When WS3 in Pm-3m (+1% uniaxial strain along [111]) is calculated with r2SCAN meta-GGA (remark: doubtful: the k-mesh, or the interpolation on it, may be too coarse), the strain energy is 0.592 meV per atom and the longitudinal stress in uniaxial tension (+) or compression (−) is 0.781 GPa.

When ThCu<sub>2</sub>Sb<sub>2</sub> in P-3m1, No. 164 ((0001)-plane biaxial strain: +2.25%, cell clamped out of plane) is calculated with SevenNet-l3i5 (machine-learned potential), the strain energy is 9.884 meV per atom and the average in-plane stress (σ<sub>xx</sub> + σ<sub>yy</sub>)/2 (tensile > 0) is 2.820 GPa.

When Mg6Si2NF in Fm-3m (-0.8% biaxial strain in the (111) plane) is calculated with r2SCAN meta-GGA, the strain energy is 0.974 meV per atom and the average in-plane stress (σ<sub>xx</sub> + σ<sub>yy</sub>)/2 (tensile > 0) is -1.315 GPa.

We ran EAM (force field) on Zr<sub>5</sub>Al<sub>3</sub> in I4/mcm, No. 140 (ε = -2.25% along [001], all other strain components zero) and found that its strain energy is 5.557 meV per atom and its longitudinal stress in uniaxial tension (+) or compression (−) is -3.801 GPa.